DFT results

Formula, Space group, System, Theory, Remark, Result
(100)-oriented TlSe-type InGaTe2 surface, -, 16.5 Å thick layer, DFT-PBEsol, -, E_surf 0.21 J m-2
(100)-oriented o-LuFeO3 surface, -, 11.0 Å thick layer, DFT (r2SCAN), -, E_surf 1.33 J m-2
(110)-oriented MnCo4Pd surface, "P2/m, #10", 4.4 Å thick layer, DFT-PBEsol, -, average nearest-neighbor distance 2.403 Å; extent of the slab's atomic coordinates along the surface normal 2.978 Å; smallest interatomic separation 2.338 Å
PtNi5Al6, "Pmmm, #47", "neutral Pt-on-Al antisite defect (Pt_Al) (next to 6 Al, 6 Ni and 2 Pt), vs. pure elements, 24 atoms/cell", DFT (LDA), doubtful: it includes the strain energy of another functional's geometry, E_form 0.67 eV
ZnS2C2O6F6, R-3, "sheet, 2 layers", HSEsol, -, ionization potential 9.19 eV
(001)-oriented Pd3AsSe surface, "C2/m, #12", 12.8 Å thick layer, hybrid DFT (HSE06), doubtful: it includes the strain energy of another functional's geometry, E_surf 0.46 J m-2
L12 TiAl3, Pm-3m, "In substituting for Ti, 1 in 8", BEEF-vdW, -, energy of substitution 3.10 eV
La4AgPdNi6As8, "I-42m, #121", -, DFT-PBEsol, -, volume per atom 17.3 Å3/atom